First-principles data

crystal & space group & system & method & remark & result \\
\hline
PaGe & P6_3/mmc, No. 194 & - & DFT (r2SCAN) & - & ΔEf -0.38 eV per atom \\
LiFeSnO4 & Pnma & - & r2SCAN+U & - & highest magnetic moment on any atom 3.73 μB; magnetization 0.00 T; energy gain of the FM state over the most stable alternative spin configuration -4 meV per magnetic atom \\
HfTa3Co2 & Fmm2 & (113) surface, no spin & DFT (r2SCAN) & - & surface formation energy 2.59 J m-2 \\
CaHgMo2O8 & I-4, No. 82 & (112) surface plane & DFT (r2SCAN) & - & surface formation energy 0.53 J m-2 \\
Cs3SbO4 & Pmmn & - & hybrid DFT (HSE06) & - & calculated minimum vertical gap between the valence and conduction bands 4.64 eV \\
hexagonal Laves phase HfAl2 & - & (20-21) surface plane & DFT (PBEsol) & - & surface formation energy 1.79 J m-2 \\
Pb3Bi24ThTe12Se12S4 & Cm & - & r2SCAN+rVV10 & - & density ρ 7.91 g/cm3; decomposition energy ΔEd (compound minus competing phases) 50 meV/atom; E_coh per atom 3.10 eV per atom; density of states at the Fermi level 0.18 per eV per atom \\
dizinc titanate & Imma, No. 74 & - & hybrid DFT (HSE06) & - & magnetization M 0.00 Bohr magnetons per atom \\
Cs3W2N5 & P-3m1, No. 164 & - & DFT (r2SCAN) & - & density ρ 4.96 g/cm3; decomposition energy ΔEd (compound minus competing phases) 81 meV/atom; E_coh per atom 4.77 eV per atom \\
Be4ON2 & Fd-3m, No. 227 & - & r2SCAN+rVV10 & - & volume 6.9 Å^3/atom \\
(N2O)(CF4)2(PF5)5 & R3m, No. 160 & - & r2SCAN+rVV10 & - & ΔEf -2.43 eV per atom \\
FeW7Se15S & Cm, No. 8 & - & r2SCAN+rVV10 & the magnetic order is undecided & highest magnetic moment on any atom 2.62 μB; magnetization 0.05 T; magnitude of the spin polarisation of the Fermi-level density of states 99 %; energy gain of the FM state over the most stable alternative spin configuration -0.2 meV per magnetic atom \\
Zr2SbN2 & P63/mmc & - & DFT (r2SCAN) & - & volume 16.9 Å^3/atom \\
BiGeSe2I & C2/m, No. 12 & - & r2SCAN+D4 & - & incompressibility 25 GPa \\
MgB2C2 & Pbcn, No. 60 & - & DFT (PBEsol) & - & ΔEf -0.12 eV per atom \\
Mg2Ge3O8 & P4_332, No. 212 & - & hybrid DFT (HSE06) & - & decomposition energy ΔEd (compound minus competing phases) 37 meV/atom \\